- rhombohedral ErTaC2 (space group R-3m, no. 166): DFT (PBEsol) net moment 0.7 μB per atom
- Ga2AlP2As (space group P3m1): DFT (PBE) bulk modulus 73 GPa
- rock-salt NaF (space group Fm-3m), +1% uniaxial strain along [110]: DFT-LDA energy relative to the unstrained cell 0.295 meV/atom, uniaxial stress, positive in tension 0.830 GPa
- hexagonal PtNiSi (space group P6_3/mmc, no. 194), at 5 GPa: DFT (PBEsol) volume 12 Å³ per atom
- trigonal WMoSe2Te2 (space group P3m1, no. 156): HSE06 hybrid DFT calculated band gap 0.5 eV
- orthorhombic CsHgSbSe3 (space group Cmc2_1, no. 36), (100) in-plane biaxial strain of +2%, no out-of-plane cell relaxation: DFT-LDA mean electron mass 0.22 electron masses
- tetragonal Ba2SnPbO6 (space group I4/m, no. 87): DFT (PBEsol) energy of formation -2.0 eV per atom
- CaPbZrTiO6 (space group Pm): DFT (PBE) calculated band gap 2.9 eV